[r2SCAN meta-GGA] Mo8Nb2Ta in C2/m, -1% biaxial strain in the (001) plane: largest Nb–ligand distance in the first coordination shell = 3.183 angstrom, strain perpendicular to the (001) plane = 1.161 %
[DFT (PBEsol)] TaV2Ge2 in P4/mbm, +1% uniaxial strain along [100]: optical reflectivity at a wavelength of 589 nm = 53.54 %, refractive index at a wavelength of 589 nm = 3.247, extinction coefficient at 589 nm = 3.150, refractive index at a wavelength of 193 nm = 2.149, extinction coefficient at 193 nm = 2.757